DFT results

PBE0-D3(BJ) gives gaseous TeCl(NMe2) a dipole moment of 2.70 D, a HOMO energy of -6.23 eV, a computed HOMO-LUMO gap of 4.30 eV, a zero-point energy of 218.5 kJ/mol, a standard entropy at 298 K of 365 J/(mol K) and a harmonic wavenumber of the strongest infrared band of 3007 cm-1.
scalar-relativistic r2SCAN predicts that an isolated neutral Sb–Ir atom pair (lowest-energy state found, μ > 0 for Ir(δ+) polarity) has a dipole moment (0.4 Å apart) of 1.69 D, a dipole moment (0.45 Å apart) of 1.47 D, a dipole moment (0.5 Å apart) of 0.94 D, a dipole moment (0.6 Å apart) of 0.34 D, a dipole moment (0.7 Å apart) of -3.12 D and a dipole moment (0.8 Å apart) of -2.92 D.
ωB97X-D3(BJ) gives gaseous Al(OB(OSiH3)2)(CH3)2 a dipole moment of 2.14 D.
PBE0-D3(BJ) predicts that gaseous CH3 has a dipole moment of 0.00 D, a HOMO energy of -6.82 eV, a computed HOMO-LUMO gap of 5.20 eV, a zero-point energy of 78.2 kJ/mol, a standard entropy at 298 K of 195 J/(mol K) and a harmonic wavenumber of the strongest infrared band of 525 cm-1.
scalar-relativistic r2SCAN gives an isolated neutral Cu–Cd atom pair (lowest-energy state found, μ > 0 for Cd(δ+) polarity) a dipole moment (0.7 Å apart) of -0.49 D, a dipole moment (0.8 Å apart) of -0.51 D, a dipole moment (0.9 Å apart) of -0.03 D, a dipole moment (1 Å apart) of -0.04 D, a dipole moment (1.1 Å apart) of -0.47 D and a dipole moment (1.2 Å apart) of -0.67 D.
rev-vdW-DF2 predicts that gaseous Hf(C16H36N4P2)(Me)2 (C16H36N4P2 has SMILES CC(C)(C)[N-]P1N(C(C)(C)C)P([N-]C(C)(C)C)N1C(C)(C)C) (from the crystal with space group P212121, 4 formula units per primitive cell, an ordered model of a disordered crystal) has a dipole moment of 1.43 D, a mean Hf-N bond length of 2.193 Å and a mean Hf-C bond length of 2.230 Å.
PBE0-D3(BJ) gives gaseous SiI4 a dipole moment of 0.00 D, a HOMO energy of -7.71 eV, a computed HOMO-LUMO gap of 5.07 eV, a zero-point energy of 10.8 kJ/mol, a standard entropy at 298 K of 401 J/(mol K) and a harmonic wavenumber of the strongest infrared band of 412 cm-1.
PBE0-D3(BJ) gives gaseous Ga(SiH3)3 a dipole moment of 0.08 D, a HOMO energy of -7.26 eV, a computed HOMO-LUMO gap of 4.66 eV, a zero-point energy of 190.5 kJ/mol, a standard entropy at 298 K of 439 J/(mol K) and a harmonic wavenumber of the strongest infrared band of 836 cm-1.
scalar-relativistic r2SCAN predicts that an isolated neutral Fe–Re atom pair (lowest-energy state found, μ > 0 for Re(δ+) polarity) has a dipole moment (0.7 Å apart) of -0.05 D, a dipole moment (0.8 Å apart) of -0.01 D, a dipole moment (0.9 Å apart) of 0.07 D, a dipole moment (1 Å apart) of -0.28 D, a dipole moment (1.1 Å apart) of 0.06 D and a dipole moment (1.2 Å apart) of 0.07 D.
PBE0-D3(BJ) gives gaseous SiF4(NHMe2) a dipole moment of 6.26 D, a HOMO energy of -9.37 eV, a computed HOMO-LUMO gap of 8.81 eV, a zero-point energy of 287.4 kJ/mol, a standard entropy at 298 K of 394 J/(mol K) and a harmonic wavenumber of the strongest infrared band of 853 cm-1.
scalar-relativistic r2SCAN gives an isolated pair of neutral K and Fe atoms (lowest electronic state found, positive if the Fe end is positive) a dipole moment (0.5 Å apart) of -2.83 D, a dipole moment (0.6 Å apart) of -1.24 D, a dipole moment (0.7 Å apart) of -1.42 D, a dipole moment (0.8 Å apart) of -0.44 D, a dipole moment (0.9 Å apart) of 1.39 D and a dipole moment (1 Å apart) of 1.49 D.
scalar-relativistic r2SCAN gives an isolated neutral He–Ar atom pair (lowest-energy state found, μ > 0 for Ar(δ+) polarity) a dipole moment (0.05 Å apart) of 0.85 D, a dipole moment (0.07 Å apart) of 1.45 D, a dipole moment (0.1 Å apart) of 1.69 D, a dipole moment (0.125 Å apart) of 1.48 D, a dipole moment (0.15 Å apart) of 1.80 D and a dipole moment (0.2 Å apart) of 1.59 D.
ωB97X-D3(BJ) predicts that gaseous Hf(C2H5)Cl3 has a dipole moment of 1.47 D.
ωB97M-V without VV10//ωB97X-D3(BJ) gives gaseous LaCl3(NHMe2) (name: trichloro(dimethylamine)lanthanum) a dipole moment of 4.44 D.
ωB97M-V without VV10//ωB97X-D3(BJ) gives gaseous Mo(C2Me2)(CO)4 (name: (2-butyne)tetracarbonylmolybdenum) a dipole moment of 3.61 D.
scalar-relativistic r2SCAN gives an isolated pair of neutral P and Ru atoms (lowest electronic state found, positive if the Ru end is positive) a dipole moment (1.8 Å apart) of 0.79 D and a dipole moment (2 Å apart) of 2.26 D.
PBE0-D3(BJ) gives gaseous AlBr3(NH2Me) a dipole moment of 6.20 D, a HOMO energy of -7.85 eV, a computed HOMO-LUMO gap of 6.89 eV, a zero-point energy of 189.3 kJ/mol, a standard entropy at 298 K of 429 J/(mol K) and a harmonic wavenumber of the strongest infrared band of 1065 cm-1.
ωB97X-D3(BJ) gives gaseous Rh(SiH2Cl)CpCl(CO) a dipole moment of 4.96 D.
PBE0-D3(BJ) gives gaseous AuMe3(py) (py: pyridine) a dipole moment of 6.01 D, a HOMO energy of -5.96 eV, a computed HOMO-LUMO gap of 4.12 eV, a zero-point energy of 526.8 kJ/mol, a standard entropy at 298 K of 472 J/(mol K) and a harmonic wavenumber of the strongest infrared band of 3013 cm-1.
ωB97M-V without VV10//ωB97X-D3(BJ) gives gaseous Te(NH2)(NEtMe) (name: amido(ethylmethylamido)tellurium) a dipole moment of 1.74 D.
rev-vdW-DF2 gives gaseous Ho(C5H5)3 (from the crystal with space group P21/c, 8 formula units per primitive cell) a dipole moment of 0.03 D and a mean Ho-C bond length of 2.668 Å.
PBE0-D3(BJ) gives gaseous [Y(OH)3]2 a dipole moment of 0.01 D, a HOMO energy of -7.98 eV, a computed HOMO-LUMO gap of 7.04 eV, a zero-point energy of 199.7 kJ/mol, a standard entropy at 298 K of 520 J/(mol K) and a harmonic wavenumber of the strongest infrared band of 610 cm-1.
ωB97M-V without VV10//ωB97X-D3(BJ) gives gaseous Sn(OMe) (name: methoxotin) a dipole moment of 1.24 D.
scalar-relativistic r2SCAN predicts that an isolated neutral Rb–Ru atom pair (lowest-energy state found, μ > 0 for Ru(δ+) polarity) has a dipole moment (1.3 Å apart) of 0.47 D, a dipole moment (1.4 Å apart) of 0.15 D, a dipole moment (1.5 Å apart) of 0.05 D, a dipole moment (1.6 Å apart) of -0.54 D, a dipole moment (1.8 Å apart) of -1.84 D and a dipole moment (2 Å apart) of -3.18 D.
scalar-relativistic r2SCAN gives an isolated neutral O–F atom pair (lowest-energy state found, μ > 0 for F(δ+) polarity) (remark: the basis may hold a barely bound electron too tightly) a dipole moment (0.7 Å apart) of 2.84 D.
PBE0-D3(BJ) gives gaseous [Hf(nPr)4]2 a dipole moment of 3.53 D, a HOMO energy of -6.43 eV, a computed HOMO-LUMO gap of 5.20 eV, a zero-point energy of 1940.2 kJ/mol, a standard entropy at 298 K of 1044 J/(mol K) and a harmonic wavenumber of the strongest infrared band of 3034 cm-1.
ωB97M-V without VV10//ωB97X-D3(BJ) predicts that gaseous CH2CHO (name: vinoxy radical) has a dipole moment of 3.05 D.
PBE0-D3(BJ) predicts that gaseous As(iPr)3 has a dipole moment of 1.17 D, a HOMO energy of -6.17 eV, a computed HOMO-LUMO gap of 5.97 eV, a zero-point energy of 740.6 kJ/mol, a standard entropy at 298 K of 497 J/(mol K) and a harmonic wavenumber of the strongest infrared band of 3031 cm-1.
ωB97M-V without VV10//ωB97X-D3(BJ) gives gaseous HfF3Cl (name: chlorotrifluorohafnium) a dipole moment of 0.06 D.
ωB97M-V without VV10//ωB97X-D3(BJ) gives gaseous InFI (name: fluoroiodoindium) a dipole moment of 2.65 D.
ωB97X-V predicts that gaseous MoH(OSi(NH2)3)F4 has a dipole moment of 6.18 D.
scalar-relativistic r2SCAN predicts that an isolated neutral Cl–Ti atom pair (lowest-energy state found, μ > 0 for Ti(δ+) polarity) has a dipole moment (1.1 Å apart) of -0.11 D, a dipole moment (1.2 Å apart) of 0.16 D, a dipole moment (1.3 Å apart) of 0.81 D, a dipole moment (1.4 Å apart) of 0.95 D, a dipole moment (1.5 Å apart) of 0.90 D and a dipole moment (1.6 Å apart) of 0.84 D.